* Hg2 Mg4 Se1 Te5 (space group P3m1), +1.6% [11-20] uniaxial strain: DFT (PBEsol) lowest zone-center optical phonon frequency (negative if imaginary) 15.06 cm⁻¹
* La1 Mg2 O6 Ta1 (space group P21/c): DFT (PBEsol) lowest zone-center optical phonon frequency (negative if imaginary) -61.16 cm⁻¹, average high-frequency dielectric constant 4.525, mean long-wavelength refractive index 2.127